Calculated properties

formula & space group & functional & remark & mixing energy relative to PtSeTe and GeSeTe in the P21/m structure [meV per atom] \\
\hline
Pt$_3$GeSe$_4$Te$_4$ & Cm, no. 8 & optB88-vdW & doubtful: it includes the strain energy of another functional's geometry & -2.633 \\